First-principles data

OH-terminated anatase TiO2(001) with 4.7 terminal OH groups per nm², reaction OH* + NH3 → NH2* + H2O (surface group's replacement), 1.28 nm² surface cell by RPBE//r²SCAN+rVV10 (remark: not checked against measurements; a barrierless path may exist; the barrier may be largely the molecule's release from another site) → Ea from the adsorbed state 1.43 eV, saddle-point energy relative to the separated reactants 1.24 eV, barrier for the back reaction of the adsorbed products 0.06 eV, overall barrier height, largest energy difference between any state and a later, higher one, counting desorption 1.43 eV